First-principles data

monoclinic TaPO (P21/c) was studied in PBEsol, where its formation energy equals -1.46 eV/atom. Within PET-OMat-S (machine-learned potential), orthorhombic CoNi3Ge2Si2 (Pmm2) (under uniaxial strain of -3.6% in the [010] direction, other dimensions fixed) (remark: doubtful) is found to have an energy relative to the unstrained cell of 9.316 meV/atom and a uniaxial stress, positive in tension of -6.883 GPa. Within LAK, CuInW2O8 (P2) is found to have an electron effective mass of 2.23 m_e. trigonal Nb5SiC6 (P31m) was studied in LDA, where its density of states within about 0.4 eV of the Fermi level equals 0.368 states/eV per atom.